Ag3CuAl4 (P4/mmm) was studied in r²SCAN, where its mean atomic volume equals 15.6 Å³ per atom.
ZrTeHCl (R3m) was studied in BEEF-vdW, where its calculated electronic band gap equals 1.62 eV.
Within BEEF-vdW, HfNbMn2 (P4/mmm) is found to have a bulk modulus K of 187 GPa.
BAl2PAs2 (Immm) was studied in r²SCAN, where its lowest q = 0 optical phonon frequency ν_opt (minus sign if imaginary) equals -493.4 1/cm.